At the r2SCAN+rVV10 level, CuAl3As2Se2 [P-4m2] shows a ΔE_f of -0.66 eV atom⁻¹. According to r2SCAN+rVV10, InTe5 [Cm] has a ΔE_f of -0.08 eV atom⁻¹. At the r2SCAN+rVV10 level, Ag2HgSiTeS3 [Cm] shows a ΔE_f of -0.32 eV atom⁻¹. According to r2SCAN+rVV10, Ba2Cu2S3 [C2/m] has a ΔE_f of -1.44 eV atom⁻¹. According to r2SCAN+rVV10, CrCd4In7Sn4As16 [I-4] has a ΔE_f of -0.23 eV atom⁻¹. At the r²SCAN level, UHf3N4 [R-3m] shows a ΔE_f of -1.84 eV atom⁻¹. According to r²SCAN, BaIrZn3 [I4mm] has a ΔE_f of -0.22 eV atom⁻¹. According to r2SCAN+rVV10, Sr4Zr3TiO12 [P-1] has a ΔE_f of -3.62 eV atom⁻¹. At the r2SCAN+U+rVV10 level, double perovskite Ba2NiMoO6 shows a ΔE_f of -2.51 eV atom⁻¹. According to r²SCAN, η-diiron carbide has a ΔE_f of 0.20 eV atom⁻¹. Experiment gives Fe2C (phase not stated) a formation enthalpy of 20.6 kJ/mol (298 K). According to HSE06, YWO4Br [P-1] has a ΔE_f of -2.59 eV atom⁻¹. According to r2SCANh, BaMg17Zn18Se18S18 [P3m1] has a ΔE_f of -1.28 eV atom⁻¹. At the PBEsol level, Ba7NiTa16O48 [Cm] shows a ΔE_f of -2.95 eV atom⁻¹. At the r²SCAN level, A15 Ta3Au [Pm-3n] shows a ΔE_f of -0.06 eV atom⁻¹. At the r²SCAN level, HfRuP [P-62m] shows a ΔE_f of -1.14 eV atom⁻¹. At the r²SCAN level, Ra5Ta4O15 [P-3m1] shows a ΔE_f of -3.22 eV atom⁻¹. According to r²SCAN, C36 NbZn2 [P6_3/mmc] has a ΔE_f of -0.23 eV atom⁻¹. According to r2SCAN+rVV10, Ta2V3Ge [P63/mmc] has a ΔE_f of -0.30 eV atom⁻¹. According to r²SCAN, Y2MgCu4Ge4 [Immm] has a ΔE_f of -0.49 eV atom⁻¹. At the r²SCAN level, Nb3Be3Ga2 [Cmcm] shows a ΔE_f of -0.36 eV atom⁻¹. According to r2SCAN+rVV10, YbAu4 [I4/m] has a ΔE_f of -0.56 eV atom⁻¹. At the r2SCAN+rVV10 level, Ca35AuN12Te18 [P1] shows a ΔE_f of -1.52 eV atom⁻¹. At the r²SCAN level, Ag8Al [I4/mmm] shows a ΔE_f of -0.01 eV atom⁻¹. According to r2SCAN+rVV10, Mg2ZnO3 [Cmc21] has a ΔE_f of -2.49 eV atom⁻¹.